tetragonal CsRh2As2 (I4/mmm)
functional: rev-vdW-DF2
net spin moment: 0.00 μ_B/atom

monoclinic Rb2TeO4 (P21/c)
functional: r2SCAN+rVV10
net spin moment: 0.00 μ_B/atom

orthorhombic CaBi2Se4 (Pnma)
functional: r²SCAN
net spin moment: 0.00 μ_B/atom

NbNi2Te3 (P21/m)
functional: r2SCAN+rVV10
net spin moment: 0.00 μ_B/atom

BaPd2P2 (I4/mmm)
functional: r²SCAN
net spin moment: 0.00 μ_B/atom

monoclinic ordered Zr0.2Ti0.8C (C2/m)
functional: r²SCAN
net spin moment: 0.00 μ_B/atom

tetragonal Ti3ZnN (P4/mbm)
functional: r²SCAN
net spin moment: 0.00 μ_B/atom

HfReSi (P-62m)
functional: r²SCAN
net spin moment: 0.00 μ_B/atom

Dy3BiO4Cl4 (P4mm)
functional: r2SCAN+rVV10
remark: 4f moments left out
net spin moment: 0.00 μ_B/atom

monoclinic Ga5P3Se3 (Cc)
functional: r2SCAN+rVV10
net spin moment: 0.00 μ_B/atom

NbReSi (Ima2)
functional: r²SCAN
net spin moment: 0.00 μ_B/atom

Ba2YInSe5 (Cmc21)
functional: HSE06
net spin moment: 0.00 μ_B/atom